{"compound": "B4CoFeNi2", "space_group": "Pm", "method": "SevenNet-l3i5 (machine-learned potential)", "B0 [GPa]": 263}